First-principles data

clean Si(001) 2×1, reaction SiHCl3(g) → SiHCl2* + Cl* (dissociative adsorption; the two halves go to the two atoms of one dimer) at whichever two nearby dimer atoms give the lowest path (bare Si and bare Si), surface supercell of 2.36 nm²
functional: HSE06-D3(BJ)//r2SCAN+rVV10
remark: not checked against measurements
energy of adsorption before reaction, with negative values for bound states: -0.54 eV
reaction energy relative to the separated reactants: -2.65 eV